First-principles data

HSE06 hybrid DFT gives BaAuAl6 in P4/mmm a mean density of states in a window of roughly ±0.4 eV centred on EF of 0.217 states/eV per atom.
r2SCAN+SOC predicts that MgPt2 in I41/amd has a mean density of states in a window of roughly ±0.4 eV centred on EF of 0.449 states/eV per atom.
DFT (PBEsol) gives a neutral Y vacancy (3-fold site) in Y3N2 in #166 (cell size N_atoms = 35) a mean density of states in a window of roughly ±0.4 eV centred on EF of 0.565 states/eV per atom.
r2SCAN meta-GGA gives CsCl-type zirconium cobalt (remark: not the ground state) a mean density of states in a window of roughly ±0.4 eV centred on EF of 0.586 states/eV per atom, a spin polarization around the Fermi energy of 59.73 % and a largest on-site spin moment of 1.485 Bohr magnetons.
HSE06 hybrid DFT predicts that a neutral Au-on-Mg antisite defect in SrMg2ScAu4 in #166 (cell size N_atoms = 32) has a mean density of states in a window of roughly ±0.4 eV centred on EF of 0.407 states/eV per atom.
HISS predicts that ordered CaIn0.5Ga0.5N in #99 has a mean density of states in a window of roughly ±0.4 eV centred on EF of 0.078 states/eV per atom.
BEEF-vdW gives Mn3Fe2Pd2Ni3 in #99 a mean density of states in a window of roughly ±0.4 eV centred on EF of 0.784 states/eV per atom, a spin polarization around the Fermi energy of -43.24 % and a largest on-site spin moment of 3.567 Bohr magnetons.
vdW-DF2 gives a neutral Zn-on-Pd antisite defect in SrPd2Zn in #12 (cell size N_atoms = 36) a mean density of states in a window of roughly ±0.4 eV centred on EF of 0.350 states/eV per atom.
r2SCAN meta-GGA gives Li2MgIn in #225 a mean density of states in a window of roughly ±0.4 eV centred on EF of 0.273 states/eV per atom.
HSE06 hybrid DFT gives Hg replacing Ga (site 2 of 5) in Rh3Ga5 in #2 (on 1 of 20 sublattice sites) a mean density of states in a window of roughly ±0.4 eV centred on EF of 0.185 states/eV per atom.
DFT (PBEsol) gives a neutral Mo vacancy in MoNi7 in #225 (cell size N_atoms = 32) a mean density of states in a window of roughly ±0.4 eV centred on EF of 1.415 states/eV per atom, a spin polarization around the Fermi energy of -30.07 %, a total spin magnetic moment of the cell of 9.474 Bohr magnetons and a largest on-site spin moment of 0.765 Bohr magnetons.
optB88-vdW predicts that In replacing Al (5-fold site) in CaPt4Al6 in #187 (on 1 of 18 sublattice sites) has a mean density of states in a window of roughly ±0.4 eV centred on EF of 0.360 states/eV per atom.
DFT (PBEsol) gives a neutral Rb vacancy in Rb2RhF6 in #164 (cell size N_atoms = 27) a mean density of states in a window of roughly ±0.4 eV centred on EF of 0.539 states/eV per atom, a spin polarization around the Fermi energy of -75.74 %, a total spin magnetic moment of the cell of 4 Bohr magnetons and a largest on-site spin moment of 0.745 Bohr magnetons.
HSE06 hybrid DFT predicts that Pt6AuSn in #123 has a mean density of states in a window of roughly ±0.4 eV centred on EF of 0.706 states/eV per atom.
DFT (PBEsol) gives a neutral Sr interstitial in Sr2AuGa4Ge3 in #115 (cell size N_atoms = 40) a mean density of states in a window of roughly ±0.4 eV centred on EF of 0.323 states/eV per atom.
DFT-LDA predicts that AlB2-type NbB2 in P6/mmm has a mean density of states in a window of roughly ±0.4 eV centred on EF of 0.324 states/eV per atom.
DFT (PBEsol) predicts that ScMnNi3Cu3 in #146 has a mean density of states in a window of roughly ±0.4 eV centred on EF of 0.636 states/eV per atom, a spin polarization around the Fermi energy of -0.89 %, a largest on-site spin moment of 3.439 Bohr magnetons and an alloy formation enthalpy from the R32 parent compounds Sc2Ni3Cu3 and Mn2Ni3Cu3 of 12.45 meV per atom.
HSE06 hybrid DFT gives Ni replacing Pt in SrPt2Cd4 in #136 (on 1 of 8 sublattice sites) a mean density of states in a window of roughly ±0.4 eV centred on EF of 0.319 states/eV per atom.
HSE06 hybrid DFT predicts that a neutral interstitial N atom in CaMg4Ag2 in #136 (cell size N_atoms = 28) has a mean density of states in a window of roughly ±0.4 eV centred on EF of 0.312 states/eV per atom.
HSEsol gives Bi replacing W in tungsten diphosphide in #36 (on 1 of 12 sublattice sites) a mean density of states in a window of roughly ±0.4 eV centred on EF of 0.156 states/eV per atom.
HSE06 hybrid DFT predicts that TiNb4WC4 in P-1 has a mean density of states in a window of roughly ±0.4 eV centred on EF of 0.315 states/eV per atom.
DFT (PBEsol) gives Hf replacing Ti (next to 4 Pt, 4 Ti and 4 Zn) in Ti3Pt2Zn in #51 (on 1 of 12 sublattice sites) a mean density of states in a window of roughly ±0.4 eV centred on EF of 0.953 states/eV per atom.
vdW-DF-cx predicts that Ca2Ni in #2 has a mean density of states in a window of roughly ±0.4 eV centred on EF of 0.797 states/eV per atom.
DFT (PBEsol) predicts that S replacing O (next to 4 Ba and 2 La) in Ba3LaO4 in #2 (on 1 of 16 sublattice sites) has a mean density of states in a window of roughly ±0.4 eV centred on EF of 0.239 states/eV per atom.
DFT-LDA predicts that Fe replacing Ni (site 2 of 3) in Co3Pd2Ni3 in #156 (dopant: Fe, 16.7%) has a mean density of states in a window of roughly ±0.4 eV centred on EF of 1.216 states/eV per atom, a spin polarization around the Fermi energy of -62.37 %, a total spin magnetic moment of the cell of 17.39 Bohr magnetons and a largest on-site spin moment of 2.630 Bohr magnetons.
HSE06+D3(BJ) gives HfZr2S3Te3 in #1 a mean density of states in a window of roughly ±0.4 eV centred on EF of 0.125 states/eV per atom.
HISS gives O replacing C in rock-salt thorium(IV) carbide in #225 (on 1 of 16 sublattice sites) a mean density of states in a window of roughly ±0.4 eV centred on EF of 0.183 states/eV per atom.
SG4 predicts that Br replacing Te in Cu3NiTe4 in #215 (on 1 of 16 sublattice sites) has a mean density of states in a window of roughly ±0.4 eV centred on EF of 0.625 states/eV per atom.
DFT (PBEsol) predicts that a neutral Si vacancy in LaRh6Si3Sb in #187 (cell size N_atoms = 33) has a mean density of states in a window of roughly ±0.4 eV centred on EF of 0.443 states/eV per atom.
OFR2 gives Pd3Te8 in #148 a mean density of states in a window of roughly ±0.4 eV centred on EF of 0.535 states/eV per atom.
HSEsol predicts that ZrMoN2 in Pnma has a mean density of states in a window of roughly ±0.4 eV centred on EF of 0.214 states/eV per atom.
r2SCAN-L predicts that a neutral Ga-on-Mg antisite defect in Mg2Pt9Ga in #123 (cell size N_atoms = 24) has a mean density of states in a window of roughly ±0.4 eV centred on EF of 0.703 states/eV per atom.